Within PBEsol on rescaled r2SCAN geometries (VASP), substitutional C on the Si site at the (111) intrinsic stacking fault in Si (#227) (charge 0) (remark: not checked against measurements) is found to have a segregation energy (on the site nearest the fault plane, negative if bound) of 0.040 eV and a segregation energy (on the lowest site near the fault, negative if bound) of -0.001 eV.

Within HSE06 ΔSCF on r2SCAN+rVV10 geometries, a Cl atom (in Cl2Hf; bonded to Hf; one of 2 alike) of the adsorbed product of the step O-H* + O-HfCl3* → (O)2HfCl2* + HCl (earlier: HfCl4 binds at O-H and loses Cl as HCl) on amorphous InGaZnO4 with 6.9 OH per nm² (coverage 0.86 per nm²) (remark: not checked against measurements; one small patch, and a learned potential made the glass; the surface is metastable, as it has a lower form; the product may have lower forms) is found to have a core-level Cl 2p3/2 binding-energy shift (relative to Cl bonded to Hf in gaseous HfCl4) of -2.54 eV.

Within ωB97M-V//r2SCAN+rVV10 with a CCSD(T) cluster correction, the reaction O-GaMe2* + NH3 → O-GaMe(NH2)* + CH4 (co-reactant's ligand exchange; following O-H* + GaMe3 → O-GaMe2* + CH4; the grafted Ga is bonded to one O and one OH of the surface) on hydroxylated α-cristobalite SiO2(101) with 4.9 single silanols per nm² (1.63 nm² cell) (remark: r2SCAN+rVV10 missed its lab check on barriers) is found to have an activation barrier (from the adsorbed state) of 1.53 eV, a transition-state energy (relative to the separated reactants) of 0.52 eV and a reverse barrier (from the adsorbed products) of 0.98 eV.

Within r2SCAN+rVV10, the band of the antisymmetric N-C stretch of CH3 bonded to N (mixed with the rock of CH3 bonded to N; skeletal bend at Si bonded to two C, N and O; one mode per cell) at the reacting site after the step O-H* + SiMe2(NMe2)2 → O-SiMe2(NMe2)* + HNMe2 on HfO2(-111) (monoclinic, hydroxylated, terminal OH 2.3/nm², bridging OH 2.3/nm²) (1.3 nm² cell) (remark: the product may have lower forms) is found to have a mean length of the stretching bonds of 1.487 Å, a Cartesian force constant between the bond's two atoms (along the bond) of 16.4 eV/Å² and a share of the named motion in the band of 47 %.